| formula | symmetry | case | measured | method | remark | result |
|---|---|---|---|---|---|---|
| rhombohedral Mg7ZnO8 | R-3m | - | - | r2SCAN meta-GGA | - | mean lattice thermal conductivity at 300 K 18.34 W/(m K); lattice thermal conductivity across the c axis at 300 K 21.80 W/(m K); lattice thermal conductivity along the c axis at 300 K 11.42 W/(m K); mean lattice thermal conductivity at 300 K with a single isotope of each element 19.59 W/(m K) |
| monoclinic SnHf4O9 | C2 | - | - | MACE-MPA-0 (machine-learned potential) | - | formation energy -3.22 eV/atom |
| monoclinic AuInTe4 | C2/m | (001) in-plane biaxial strain of -3% | - | HSE06 hybrid DFT | - | density of states within about 0.2 eV of the Fermi level 0.135 states/eV per atom; energy relative to the unstrained cell 9.045 meV/atom; mean in-plane stress, positive in tension -1.430 GPa |
| 6H-SiC | P63mc | - | band gap 3.0 eV (6H, indirect) | r²SCAN+D3(BJ) | - | calculated band gap 2.39 eV |
| trigonal Hf3SSe4Te | P3m1 | -0.5% [11-20] uniaxial strain | - | r²SCAN+D3(BJ) | - | lattice constant a 3.759 Å; lattice constant c 18.82 Å; density 7.313 g/cm³; mean distance to the nearest neighbour 2.659 Å; shortest distance from Te to its first shell of neighbours 2.865 Å; longest distance from Te to its first shell of neighbours 2.870 Å |
| rhombohedral CdHfAs2 | R-3m | constrained to the MgHfAs2 lattice | - | HSE06 hybrid DFT | - | calculated band gap 0.00 eV |
| ThOsH6 | R-3m | at 4 GPa | - | PBEsol0 | - | calculated smallest direct gap 4.425 eV |
| rhombohedral Pb2SnBr6 | R-3m | - | - | DFT-LDA | - | volume 32.0 Å³/atom |
| SrInAlGe2 | P3m1 | - | - | DFT (PBEsol) | - | volume 24.4 Å³/atom |
| CrCu2ScN | P4/mmm | - | - | HSE06 hybrid DFT | doubtful | bulk modulus 111 GPa |
| orthorhombic CoMo3 | Immm | +0.5% [001] uniaxial strain | - | r2SCAN meta-GGA | without LO-TO splitting | highest zone-center phonon 255 cm-1 |
| tetragonal Rh6ZnAgGa4 | I4/mmm | - | - | r²SCAN+SOC | - | volume 13.8 Å³/atom |